First-principles data

When the band of the bend of OH bonded to Si (mixed with the motion of the slab's own bonds; the lower in wavenumber of 2 such; 2 modes per cell) at the reacting site after the step O-SiMe3* + ZrCl4 → O-ZrCl3* + SiMe3Cl (earlier: SiMe3(NMe2) binds at O-H and loses NMe2 as HNMe2) on α-cristobalite SiO₂(101) with a single-silanol density of 4.9 nm⁻² (1.6 nm² surface cell) is calculated with r2SCAN+rVV10 (remark: not checked against measurements; the product may have lower forms; less sure, as it couples to atoms that were held), the IR band intensity per simulation cell (electric field along the surface normal) is 110 km/mol.